Simulation summary

When the gas-phase reaction Se(NEtMe)2 → SeH(NEtMe) + MeN=CHMe is calculated with r2SCAN-D4//PBE0-D3(BJ) (remark: not checked against measurements), the one-step activation enthalpy at 298 K is 145.8 kJ mol⁻¹.

We ran HSE06 hybrid DFT on Ru incorporated on the Al sublattice in wurtzite aluminium nitride (lowest formation energy configuration for each q) (remark: the spin is unsure; not checked against measurements) and found that its ε(0/-1) − E_VBM at ΔV/V = -1.5% (hydrostatic) is 3.521 eV, its ε(0/-1) − E_VBM at ΔV/V = +1.5% (hydrostatic) is 3.439 eV, its ε(0/-1) − E_VBM at -2% biaxial (001) strain is 3.770 eV, its ε(0/-1) − E_VBM at +2% biaxial (001) strain is 3.139 eV, its Fermi level above EV at which the stable charge state changes between 0 and -1, for the lowest-energy defect orientation at -1% strain under uniaxial stress along [100] is 3.577 eV and its Fermi level above EV at which the stable charge state changes between 0 and -1, for the lowest-energy defect orientation at +1% strain under uniaxial stress along [100] is 3.454 eV.

When a surface C atom (bonded to 3 H, and to F of the adsorbate; 0.9 Å below the adsorbate-free surface's top heavy atom) beside reacted XeF2 (split into Xe (with no bond to the surface), F (on Si) and CH3F (with CH3 from the slab, with no bond to the surface)) on (101) face of alpha-cristobalite SiO2 with 2.4 O-bound trimethylsilyl groups and 2.4 OH groups per square nanometre (adsorption density 0.61 nm⁻²) is calculated with HSE06 ΔSCF on r2SCAN+rVV10 geometries (remark: its lab check passed, but had no case like this; one of several forms of this termination; other products may be lower), the C 1s core ionization energy (relative to the vacuum level of the surface with no adsorbate, calibrated using one experimental peak) is 292.11 eV.

When the reaction N-H* + Ru(PhEt)(Et-chd) → N-Ru(PhEt)(Et-chd·H)* (Ru(PhEt)(Et-chd) = (1-ethyl-1,4-cyclohexadiene)(ethylbenzene)ruthenium) on amorphous Si3N4 with 4.3×10¹⁴ cm⁻² NH2 and 4.3×10¹⁴ cm⁻² NH (lateral cell area 1.16 nm², under 10 Pa of gas) is calculated with transition-state theory on rev-vdW-DF2//r2SCAN+rVV10 (remark: this method missed its lab check on sticking probabilities; a lower path may exist; crowded by its periodic images; its edge-sharing tetrahedra may be unusually reactive; one patch of a glass that a learned potential made; the path runs on past a lower product; the product can fall back, so it assumes a further step that takes 1 s; the slab has a lower form; with estimated vibrations), the log10 of net reaction events per site per second at 150 °C, disregarding competing reactions is -24.2, the log10 of net reaction events per site per second at 250 °C, disregarding competing reactions is -22.6, the log10 of net reaction events per site per second at 350 °C, disregarding competing reactions is -21.5 and the log10 of net reaction events per site per second at 450 °C, disregarding competing reactions is -20.6.

We ran RPBE on a single copper adatom on copper (100) with tin on a quarter of the top-layer lattice sites (remark: not checked against measurements; the adatom is partly embedded, or the surface buckles under it; probably depends on the cell's size; the added element's arrangement is assumed) and found that its Ea for exchange with a surface atom is 0.370 eV.

When the gas-phase ion-pair formation e⁻ + MgCl(NHMe) → MgCl⁻ + NHMe⁺ (rearranged) + e⁻ is calculated with ωB97M-V//ωB97X-D3(BJ) (remark: not checked against measurements), the thermochemical threshold at 0 K is 7.50 eV.

When an In atom (bonded to 6 O; 3.77 Å from the defect) at interstitial H (charge -1; as H on metal; nearest metals Zn at 1.7 Å, In at 1.8 Å, In at 3.1 Å, Zn at 3.1 Å and In at 3.3 Å) in amorphous indium-zinc oxide (1:1 In:Zn) is calculated with HSE06 on r2SCAN geometries (remark: such values missed their lab check, which had only other elements; a learned potential made the glass; usually not the lowest form at this charge; includes a lasting rearrangement of the glass), the ¹¹⁵In quadrupole coupling C_Q (eQV_zz/h) is 142 MHz.

We ran CCSD(T)//ωB97X-D3(BJ) on dissociative electron ionisation of an isolated SiF3 molecule into SiF2⁺, atomic fluorine and 2 outgoing electrons (remark: not checked against measurements) and found that its thermochemical threshold at 0 K is 15.27 eV.